## NaAlSi (space group P4/nmm, No. 129), Ge-for-Si substitution (Ge_Si), 1/8 substitution
PBEsol results
density of states within about 0.4 eV of the Fermi level: 0.157 states/eV per atom

## Y₂Pd₁₂BiSb (space group I4/mmm, No. 139)
LDA (VWN) results
density of states within about 0.4 eV of the Fermi level: 0.443 states/eV per atom

## Au5Sn (space group R32), Re substituting for Au (next to 10 Au and 2 Sn), 1 in 20
LDA results
density of states within about 0.4 eV of the Fermi level: 0.407 states/eV per atom

## YAg2In (space group Fm-3m)
MVS results
density of states within about 0.4 eV of the Fermi level: 0.342 states/eV per atom

## ordered La₄As₂.₅P₀.₅ (space group I4̄, No. 82), Sb-for-As substitution (Sb_As) (site 2 of 2), x_Sb = 10%
LDA results
density of states within about 0.4 eV of the Fermi level: 0.844 states/eV per atom

## 2Ha-tantalum diselenide, Sn-for-Ta substitution (Sn_Ta), 1/8 substitution
rVV10 results
remark: doubtful: the cell's symmetry or starting geometry may have kept it from a lower structure
density of states within about 0.4 eV of the Fermi level: 0.655 states/eV per atom

## Mo₃Ir (space group Pm3̄n, No. 223), Zn-for-Mo substitution (Zn_Mo), 1/24 substitution
r2SCAN results
density of states within about 0.4 eV of the Fermi level: 0.926 states/eV per atom

## ScZr₃Ru₄ (space group R3̄m, No. 166), Nb-for-Sc substitution (Nb_Sc), 1/4 substitution
GAM results
density of states within about 0.4 eV of the Fermi level: 0.311 states/eV per atom

## Ti₄WCo₃ (space group P4/mmm, No. 123), Hf-for-Ti substitution (Hf_Ti) (next to 4 Co, 6 Ti and 4 W), 1/16 substitution
r2SCAN+SOC results
density of states within about 0.4 eV of the Fermi level: 0.968 states/eV per atom

## Ti₂TaNbC₄ (space group Pmm2, No. 25), N-for-C substitution (N_C) (site 4 of 4), 1/16 substitution
mBEEF results
density of states within about 0.4 eV of the Fermi level: 0.285 states/eV per atom

## Na2MnTiS4 (space group P2/m), Ag substituting for Mn, 1 in 4
LDA results
density of states within about 0.4 eV of the Fermi level: 0.349 states/eV per atom
spin polarisation near the Fermi level: 12.87 %
net spin moment of the cell: 4.591 μB
largest spin moment on one atom: 4.372 μB

## RhNi₄ (space group I4/m, No. 87)
PBEsol results
remark: doubtful: the average over energy may be far from the value at the Fermi level itself, and can even change the other way
density of states within about 0.4 eV of the Fermi level: 1.526 states/eV per atom